Q: What does r2SCAN+rVV10 with HSE06 band edges give for LiRhO2 (0001) (R-3m)/ZnGeN2 (120) (Pna21)?
A: The valence offset (film less substrate) is -0.355 eV and the conduction offset (film less substrate) is -0.237 eV.

Task: estimate the r2SCAN+rVV10 with HSE06 band edges result for BaTiO3 (110) (P4mm)/Ca3WO6 (010) (P21/c), fit 2.
Answer: valence offset (film less substrate) 0.394 eV and conduction offset (film less substrate) -0.941 eV